Calculated properties

With r2SCAN, we obtain for LaYIr<sub>2</sub>H<sub>4</sub> (Amm2) an enthalpy of formation of -0.71 eV atom⁻¹.
With PBEsol, we obtain for W<sub>2</sub>SiP (P-6m2) a room-temperature resistivity of 15.4 μΩ-cm.